compound; system; method; remark; result
CH3C(CH)CH2(ads) on Ru(10-15); -; optB88-vdW//rev-vdW-DF2; the same calculation in rev-vdW-DF2 missed its lab check; formation energy with CH4(g) and H2(g) as reference states 2.39 eV
wurtzite GaN with Be on 8.33% of the cation sites and Ti on 8.33% of the cation sites; stress-free, one quasi-random Ga40Be4Ti4N48 cell; GGA-PBEsol; not checked against measurements; "a-axis lattice parameter 3.165 angstrom; lattice parameter c 5.131 angstrom"